DFT results

cubic gallium(III) phosphide (F-43m), S_P substitutional defect at a 30° Shockley partial with P core, Burgers vector 1/6⟨112⟩, line along ⟨110⟩, glide plane (111), core structure: glide set, with its core atoms paired along the line, one defect per 15.4 Å of line | HSE06 on r2SCAN geometries (remark: not checked against measurements; includes the potential of a charged line, which depends on the cell) | charge transition level ε(+1/-1) at the dislocation core, relative to the bulk VBM: 0.65 eV
hexagonal silicon carbide (P63mc), N interstitial at an a-type TED, 4H form, slip vector 1/3⟨11-20⟩ on (1-100), line sense along [0001], best core structure found by energy, defect repeat distance along the line 10.1 Å | r²SCAN (remark: not checked against measurements) | (+3/+1) transition level above the bulk valence band maximum for the defect in bulk material: 0.25 eV | (+1/0) transition level above the bulk valence band maximum for the defect in bulk material: 0.54 eV | (0/-1) transition level above the bulk valence band maximum for the defect in bulk material: 1.74 eV
cubic carbon (Fd-3m), Ge substituting for C at the 30° Shockley partial, Burgers vector 1/6⟨112⟩, line along ⟨110⟩, glide plane (111), core structure: glide set, with its core atoms paired along the line, one defect per 10.1 Å of line | r²SCAN (remark: not checked against measurements) | charge transition level ε(0/-2) at the dislocation core, relative to the bulk VBM: 3.61 eV
cubic zinc sulphide (F-43m), Ag interstitial at the S-core 30° Shockley partial dislocation, Burgers vector 1/6⟨112⟩, line along ⟨110⟩, glide plane (111), core structure: glide set, unreconstructed, one defect per 15.2 Å of line | r²SCAN (remark: not checked against measurements) | (+1/-1) transition level above the bulk valence band maximum for the defect in bulk material: 2.66 eV
cubic silicon (Fd-3m), Ta substituting for Si at the 90° Shockley partial, Burgers vector 1/6⟨112⟩, line along ⟨110⟩, glide plane (111), core structure: glide set, with the double-period reconstruction, one defect per 15.4 Å of line | r²SCAN (remark: not checked against measurements) | charge transition level ε(+1/0) at the dislocation core, relative to the bulk VBM: 0.13 eV | charge transition level ε(0/-1) at the dislocation core, relative to the bulk VBM: 0.51 eV | (+1/0) transition level above the bulk valence band maximum for the defect in bulk material: 0.15 eV | (0/-1) transition level above the bulk valence band maximum for the defect in bulk material: 0.51 eV
hexagonal zinc(II) oxide (P63mc), Sn substituting for Zn at an a-type threading edge dislocation (TED), Burgers vector 1/3⟨11-20⟩, line along [0001], glide plane (1-100), core structure: 8 ring, one defect per 10.4 Å of line | r²SCAN (remark: not checked against measurements) | charge transition level ε(+2/0) at the dislocation core, relative to the bulk VBM: 1.13 eV
cubic zinc(II) selenide (F-43m), As_Se substitutional defect at a 30° Shockley partial with Se core, Burgers vector 1/6⟨112⟩, line direction ⟨110⟩, glide plane (111), lowest-energy core found, one defect per 16.0 Å of line | r²SCAN (remark: not checked against measurements; includes the potential of a charged line, which depends on the cell) | charge transition level ε(+1/-1) at the dislocation core, relative to the bulk VBM: 1.45 eV
hexagonal aluminum nitride (P63mc), Cd substituting for Al at an a-type threading edge dislocation (TED), Burgers vector 1/3⟨11-20⟩, line along [0001], glide plane (1-100), core structure: 4 ring, one defect per 10.0 Å of line | r²SCAN (remark: not checked against measurements) | charge transition level ε(0/-1) at the dislocation core, relative to the bulk VBM: 0.92 eV | (0/-1) transition level above the bulk valence band maximum for the defect in bulk material: 0.66 eV